| crystal | symmetry | functional | bulk modulus [GPa] |
|---|---|---|---|
| Ag2HgSnSTe3 | Cm, #8 | DFT-r2SCAN | 40 |
| CaYPd4Mg2 | P-6m2 | DFT-PBEsol | 80 |
| SrLaAu2P2 | P-3m1, #164 | PET-OMAD-S (machine-learned potential) | 78 |
| BaMgS2O8 | R-3, #148 | SevenNet-0+D3(BJ) (machine-learned potential) | 56 |
| NaTl2TaO4 | Cm | DFT-PBEsol | 30 |
| Ti2Fe3P2 | R3m, #160 | PET-OMat-S (machine-learned potential) | 204 |
| PdNiAuIn | Pmmm, #47 | HSE03 | 150 |
| TaMoSi4C6 | P3m1, #156 | MACE-MPA-0 (machine-learned potential) | 186 |
| Ba4MgSe5 | R-3m, #166 | PET-OMAD-S (machine-learned potential) | 42 |
| K2Mg3SiP4 | C222, #21 | DFT-PBEsol | 27 |
| CsAlSbH | R3m, #160 | DFT-PBEsol | 28 |
| V6IrGe | Pm-3, #200 | PET-OMat-S (machine-learned potential) | 201 |
| Sr2ZnS2F2 | P-4m2, #115 | DFT-PBEsol | 65 |
| AgMg2AlSe4 | I-42m, #121 | PET-OMAD-S (machine-learned potential) | 52 |
| Ba3PbSbSe2Br | Immm | PET-OMAD-S (machine-learned potential) | 34 |
| Ti2Sn3C5 | P3m1, #156 | PET-MAD-S 1.6 (machine-learned potential) | 141 |